DFT results

Calculations on the reaction In-O + HF → In-F + H-O of one molecule with one In-O bond in amorphous phase of In2O3 (at one 2.05 Å bond picked for a low product, with the attacked In bonded to 5 O, and the leaving O to 3 In at angles of 100° and 141° to the bond, in the product) with r2SCAN+rVV10 (remark: a learned potential made the glass; other bonds change too; the molecule falls apart with no barrier; the attacked bond doesn't fully break) yield a Bader charge of the attacked In of 1.97 e, a Bader charge of the leaving O of -1.32 e, a Bader charge of the molecule's F of -0.81 e and a Bader charge of the transferred H of 0.64 e.